DFT results

When an N atom (bonded to 2 H, and to 2 Mo of the surface) of intact adsorbed NH2 on bare Mo(110) (coverage 0.89 per nm²) is calculated with PBEsol ΔSCF on r2SCAN+rVV10 geometries (remark: not checked against measurements), the N 1s BE shift from N with 3 bonded H neighbors in NH3 vapor (WF of the adsorbate-free surface added) is -2.67 eV.